The (100) surface of Cd2ZnS3 (C2) (12.0 Å film) was studied in PBEsol, where its ionization energy equals 6.0 eV.
tetragonal SrHfO3(100) surface (t_film = 8.7 Å) was studied in PBE, where its ionization energy equals 5.9 eV.
Within r2SCAN+D3(BJ), a sheet of Cd2I2BrCl is found to have an ionization energy of 6.7 eV.
Within r2SCAN, In4NPAs2(11-20) surface (R3m) (t_film = 4.1 Å) is found to have an ionization energy of 5.6 eV.
Within PBE, the (100) surface of LaZnSbO (P4/nmm) (6.4 Å film) is found to have an ionization energy of 2.9 eV.
Within HSE06@PBE, a sheet of HfSn2Se6 (C2/m) (1 layer) is found to have an ionization energy of 6.3 eV.
Within PBE, the (010) surface of M'-LuTaO4 (P2/c) (16.2 Å film) is found to have an ionization energy of 7.5 eV.
A sheet of MoS2 was studied in PBEsol, where its ionization energy equals 5.9 eV.